| formula | symmetry | functional | calculated energy band gap [eV] |
|---|---|---|---|
| Cs2CdH4 (cesium cadmium hydride) | #139 | DD-r2SCANH | 3.56 |